Task: estimate the harmonic transition-state theory on rev-vdW-DF2 result for H stripping from AlH3(N(CH3)3)* to AlH2(N(CH3)3)* + H* on Ru(0001) precovered with 9.8 O per nm² (1.02 nm² cell) (remark: this method missed its lab check on clean surfaces' barriers; the layer rearranges into a higher form than its reference, and a lower one may exist; any barrier to entering the layer is left out; may be too fast, as any rise to the separated fragments isn't counted).
Answer: log10 of the reaction probability per collision from the gas (300 °C, if the layer doesn't block it) 0.0

Q: What does r²SCAN+rVV10 give for the reaction Si2Cl6 → SiCl3* + SiCl3* (dissociative adsorption; SiCl3 = trichlorosilyl) on bare wz-ZnO(10-10) surface (1.34 nm² cell)?
A: The length of the new Si-O bond in the product is 1.59 Å and the length of the new Si-Zn bond in the product is 2.39 Å.

Q: What does r²SCAN+rVV10//rev-vdW-DF2 give for Ir(hfac)(CO)2 adsorbed on Ir(211) precovered with 7.7 CO per nm² (1.82 nm² cell, hfac: hexafluoroacetylacetonate) (remark: the same calculation in rev-vdW-DF2 missed its lab check on clean surfaces; it may split as it lands; an adsorbed state may be short-lived)?
A: The change in adsorption energy from the clean surface (positive if weaker) is 2.79 eV.

Task: estimate the harmonic transition-state theory on RPBE//rev-vdW-DF2 result for the surface reaction CH3OH_ads → CH3O_ads + H_ads on Mo(321) with 3.6 × 10¹⁴ cm⁻² of preadsorbed N(CH3)2 (1.11 nm² cell).
Answer: log10 of the backward rate constant in s⁻¹ (300 °C, per site at unit coverages) -3.5

Q: What does LAK on r²SCAN geometries give for an O atom (bonded to 4 In at 2.12 to 2.24 Å) in amorphous In2O3 (defect-free, quenched sample 6) (remark: such values missed their lab check; a learned potential made the glass; the sign means little, as η is near 1)?
A: The quadrupole coupling C_Q of ¹⁷O is 2.31 MHz.

Task: estimate the ωB97M-V//r²SCAN+rVV10 result for CF4 on non-crystalline HfO2 with 6.7 F per nm² (coverage 0.84 per nm², intact) (remark: not checked against measurements; one small patch, and a learned potential made the glass; the surface is metastable, as it has a lower form).
Answer: adsorption energy (negative if bound) -0.46 eV

Q: What does HSE06 on r²SCAN geometries give for an O atom (bonded to 1 Ga and 3 Zn; 2.54 Å from the defect) at an O vacancy holding one H (charge +1; as H on metal; the missing O was bonded to 2 In and 2 Zn; nearest metals Zn at 1.9 Å, In at 2.0 Å, Zn at 2.3 Å, In at 2.4 Å and Ga at 3.4 Å) in melt-quenched amorphous InGaZnO4 (quench rate 3 K/ps) (remark: such values missed their lab check; a learned potential made the glass)?
A: The quadrupole coupling C_Q of ¹⁷O is -3.13 MHz.

Q: What does PBEsol ΔSCF on r²SCAN+rVV10 geometries give for a Cl atom (in Cl3Si; bonded to Si; one of 2 alike) of reacted Si2Cl6 (split into Cl3Si (on Pd), 2 × Cl (on Pd) and ClSi (on Pd)) on bare Pd(111) (coverage 0.95 per nm²) (remark: not checked against measurements; other products may be lower)?
A: The core-level Cl 2p3/2 binding-energy shift (relative to Cl bonded to Si in gaseous Si2Cl6, after adding the adsorbate-free surface's work function) is -2.74 eV.

Task: estimate the HSE06 ΔSCF on r²SCAN+rVV10 geometries result for a C atom (bonded to 2 H, C and Zn, and to Zr of the surface) of intact adsorbed ZnEt2 on monoclinic ZrO2(-111) hydroxylated to 4.5 bridged OH groups/nm² (coverage 0.75 per nm²) (remark: not checked against measurements; a bond of the surface opens).
Answer: core-level C 1s binding-energy shift (relative to C bonded to 2 H, C and Zn in gaseous ZnEt2) -1.18 eV

Q: What does r2SCAN give for wurtzite Zn0.67Mg0.33O doped with Zr (4.17% of cation sites), charge-compensated by cation vacancies (4.17% of cation sites) (stress-free, one quasi-random Zn28Mg16Zr2O48 cell, uniform polarization reversal through the layered hexagonal structure) (remark: not checked against measurements)?
A: The switching barrier is 23.6 meV per formula unit, the energy of the reversed state relative to the start, with the dopants left in place is -2.7 meV per formula unit and the spontaneous polarization (half the charge switched along c) is 66.1 μC/cm².

Task: estimate the ωB97M-V/SMD//B3LYP-D4 result for the aqueous cleavage of the Si-Ge bond of SiF3-Ge(GeH3)3 (a cluster model of SiGe) by water (3 further explicit waters, in pure water, associative path) (remark: this method missed its lab check; in ωB97M-V/SMD it lies below a neighboring minimum, so is no barrier from that side).
Answer: Gibbs energy of the third transition state relative to the separated reactants (H transfer, 25 °C) 48.2 kJ/mol

Q: What does HSE06 give for an O vacancy near the interface of GeO2 on Ge(111) (0.6 Å into the amorphous GeO2 from interface 1, at a site bonded to 2 Ge) (remark: one site in one model)?
A: The net spin moment (charge state -2) is 0.00 μB and the shortest distance across the vacancy, Ge-Ge (charge state -2) is 2.69 Å.

Q: What does r²SCAN+rVV10 give for the band of the rock of CH3 bonded to Si (mixed with the antisymmetric Si-C stretch of CH3 bonded to Si; the 3rd highest in wavenumber of 3 such; 2 modes per cell) at the reacting site after the step SiMe3(NMe2) → SiMe3* + NMe2* on bare low-quartz SiO2(0001) closed by Si-O-Si bridges (1.4 nm² cell) (remark: such values missed their lab check in r2SCAN+rVV10; the product may have lower forms)?
A: The harmonic wavenumber (intensity-weighted mean) is 687 cm-1 and the harmonic wavenumber with D in place of H is 544 cm-1.

Task: estimate the r²SCAN ΔSCF result for an In atom (neighbours O at 2.10, 2.14, 2.32, 2.33 and 2.44 Å; H at 1.85 Å; nearest metal In at 3.15 Å; 1.85 Å from the defect) at an O vacancy holding one H (charge +1; as H on metal; the missing O was bonded to 3 In; nearest metals In at 2.1 Å, In at 2.3 Å, In at 2.5 Å, In at 3.1 Å and In at 3.2 Å) in amorphous In-Ga-Zn-O (In:Ga:Zn = 4:1:1) (remark: not checked against measurements; a learned potential made the glass; without the cell's charged background, about 0.2 eV higher per unit of positive charge).
Answer: core-level In 3d binding-energy shift (relative to its element's mean in the defect-free film) 0.33 eV

Q: What does HSE06 on r²SCAN geometries give for an O atom (bonded to 2 Ga and 1 Zn; 3.28 Å from the defect) at interstitial H (charge -1; as a hydroxyl; nearest metals Ga at 2.5 Å, Zn at 2.6 Å, Ga at 2.7 Å, Zn at 2.8 Å and Ga at 3.0 Å) in amorphous Ga-Zn oxide (Ga:Zn = 5:1) (remark: such values missed their lab check; a learned potential made the glass; metals trap two of the electrons)?
A: The quadrupole coupling C_Q of ¹⁷O is 5.97 MHz.

Task: estimate the binary-encounter-Bethe (BEB) theory on G0W0 levels//ωB97X-D3(BJ) result for gaseous WOCl4(py) (name: tetrachlorooxo(pyridine)tungsten) (remark: not checked against measurements).
Answer: electron-impact ionization rate coefficient (Maxwellian electrons, kT = 2 eV) 6.7e-16 m³/s, electron-impact ionization rate coefficient (Maxwellian electrons, kT = 3 eV) 6.1e-15 m³/s, electron-impact ionization rate coefficient (Maxwellian electrons, kT = 5 eV) 4.3e-14 m³/s and electron-impact ionization rate coefficient (Maxwellian electrons, kT = 10 eV) 2.3e-13 m³/s